crystal & system & functional & remark & result \\
\hline
N on O's site with added H near the interface of amorphous SiO2 on β-Ga2O3(-201) & 3.1 Å into the β-Ga2O3 from interface 1 & r2SCAN & one site in one model; a metastable level in HSE06; the passivant doesn't stay bonded at the defect; the same calculation in HSE06 missed its lab check & ε(+2/+1) − E$_{VBM}$(β-Ga$_{2}$O$_{3}$) 0.11 eV; ε(+1/0) − E$_{VBM}$(β-Ga$_{2}$O$_{3}$) 0.27 eV \\
an O vacancy with added H near the interface of amorphous Al2O3 on β-Ga2O3(-201) & 3.1 Å into the amorphous Al2O3 from interface 1 & r2SCAN & one site in one model; the passivant doesn't stay bonded at the defect; includes a wider rearrangement of the stack; its depth differs with its charge; the same calculation in HSE06 missed its lab check & ε(+3/+1) − E$_{VBM}$(β-Ga$_{2}$O$_{3}$) 2.36 eV \\